We ran PBEsol0 on ScZn2LiSe4 (No. 121) (at a pressure of 1.5 GPa) and found that its V/N is 23.1 Å3/atom.